First-principles data

r2SCAN run on TiMoHfC3 (space group P3m1) finished: density of states N(E) averaged over approximately EF ± 0.4 eV = 0.331 states/eV per atom